r²SCAN gives NaRb<sub>2</sub>TlF<sub>6</sub> (R-3) ((0001) biaxial strain, ε = -1.5%) a lattice strain perpendicular to the (0001) planes of 1.568 %.
r²SCAN predicts that CuPt-ordered Ga<sub>2</sub>PAs ((0001) biaxial strain, ε = +1%) has a lattice strain perpendicular to the (0001) planes of -0.416 %.